Calculated properties

[r2SCAN+rVV10] Ge2As2Te5 [No. 164], under uniaxial strain of +1.5% in the [0001] direction: average transverse strain = -0.243 %
[r2SCAN] 2H-LiTaS2, under uniaxial strain of -1.5% in the [1-100] direction: average transverse strain = 0.325 %
[HSE06] LuZnPO [R-3m], -2.4% uniaxial strain along [0001]: average transverse strain = 0.502 %
[r2SCAN] Sr3Ge2O7 [No. 139], under uniaxial strain of -3% in the [110] direction: average transverse strain = 0.627 %